DFT results

Within RPBE//rev-vdW-DF2, Si3H8* on N(CH3)2-precovered Si-terminated t-MoSi2(112) (4.0 N(CH3)2 per nm²) (1.24 nm² of surface per periodic cell) (remark: the same calculation in rev-vdW-DF2 missed its lab check on clean surfaces) is found to have an adsorption energy, with more negative values meaning stronger binding of 0.35 eV and a change in adsorption energy relative to the clean surface (positive = weaker binding) of 0.07 eV.
O2 adsorbed on Al/Cu-terminated η2-CuAl(001) (axes b < c < a) was studied in RPBE//rev-vdW-DF2 (remark: the same calculation in rev-vdW-DF2 missed its lab check; some starts fell apart, so it may be short-lived), where its adsorption energy, with more negative values meaning stronger binding equals -2.81 eV and its energy of formation from H2O(g) and H2(g) equals 1.91 eV.